Computed values

PBE predicts that the titanium tantalum niobium carbide Ti3Ta2NbC6 (space group C2/m, no. 12) has a shortest nearest-neighbor distance of 2.182 Å.
optB88-vdW predicts that a neutral Cr vacancy defect in O3-type sodium chromium disulfide (periodic cell with 28 atoms) has a net spin magnetisation per cell of 15 Bohr magnetons and a largest local spin magnetic moment μ_spin of 2.709 Bohr magnetons.